First-principles data

r²SCAN predicts that BaSrMn4P4 [P4/mmm] has a theoretical band gap of 0.44 eV.
r²SCAN predicts that LiBeGe [P-6m2] has a crystal density of 3.67 g/cm^3, a decomposition energy (negative if stable) of 70 meV/atom, an atomization energy per atom of 3.22 eV per atom and a D(EF) of 0.18 per eV per atom.